Computed values

Compound	Space group	Case	Functional	Remark	Electron affinity [eV]	experimental value
Sr₃CoC₃N₃	P6₃/m	(0001)-oriented surface, thickness t = 8.0 Å	DFT-PBEsol	-	1.9	-
Ca₂AuN	Cmcm	(110)-oriented surface, thickness t = 3.4 Å	DFT-r2SCAN	-	1.9	-
CoSb₂F₁₂	P1̄	2D form, 2L	DFT-HSE06	-	5.5	-
BiSb₂GaSe₆	Cm	2D form, 2L	DFT (LDA)	doubtful	5.3	-
Na₂AuCoO₄	Amm2	(010)-oriented surface, thickness t = 5.4 Å	DFT-HSE06	not the ground state	3.2	-
AgAlSe2	P42/m	(101) surface, 12.9 Å film	DFT-r2SCAN	-	3.3	-
TlAlPo₂	I4/mcm	(101)-oriented surface, thickness t = 10.7 Å	DFT-HSE06	-	3.6	-
CsTlCu₂Cl₄	I222	(100)-oriented surface, thickness t = 18.4 Å	r2SCAN+D3(BJ)-ATM	-	2.5	-
YTaO4	Pmn21	(100) surface, 8.9 Å film	DFT-r2SCAN	-	1.9	-
HfZrO4	I41/amd	(110) surface, 7.1 Å film	DFT-r2SCAN	-	1.8	-
Cs₂SnHg₂Te₄	C2/m	(010)-oriented surface, thickness t = 7.0 Å	sX-LDA	-	2.7	-
Mg₂ZnO₃	Cmmm	(010)-oriented surface, thickness t = 19.1 Å	WC	-	2.6	-
CsAuSe₂S	C2/c	(001)-oriented surface, thickness t = 14.1 Å	DFT (LDA)	-	3.5	-
Ta2W2S7Se	Cm	sheet, 2 layers	DFT-r2SCAN	doubtful	5.8	-
MgZn₅O₆	C2/m	(100)-oriented surface, thickness t = 6.4 Å	DFT-HSE06	-	3.3	-
MgC₂	P4₂/mnm	(100)-oriented surface, thickness t = 3.9 Å	DFT-r2SCAN	-	3.2	-
SrPdTe	I41md	(110) surface, 18.8 Å film	SCAN+rVV10	-	3.3	-
RbHS	R3m	(112̄0)-oriented surface, thickness t = 7.7 Å	HSE12s	-	1.5	-
SiC	R3m	2D form, 3L	DFT (LDA)	doubtful	3.2	SiC (phase not stated): electron affinity 4 eV
Pt4S2Se3Te3	Cm	sheet, 1 layer	HISS	doubtful: this k-mesh is coarse for a metal	4.0	-
AlB2N3	P63/mcm	sheet, 2 layers	DFT-HSE06	-	1.4	-
PtS₂	-	2D form	HSE12	-	4.2	-
MnTeMoO₆	-	V_Mo× in a sheet, 36-atom simulation cell	HISS	doubtful	4.8	-
V₄SiSe₈	F4̄3m	(001)-oriented surface, thickness t = 5.0 Å	DFT-r2SCAN	doubtful	4.8	-